According to GAM, InGa2P3 (space group I-4m2) (at 8 GPa) (remark: without LO-TO splitting) has a highest zone-center phonon frequency of 394 cm⁻¹.
At the DFT-PBEsol level, YLu3Zr2P6 (space group Amm2) (+1.5% biaxial strain in the (010) plane) (remark: without LO-TO splitting) shows a highest zone-center phonon frequency of 356 cm⁻¹.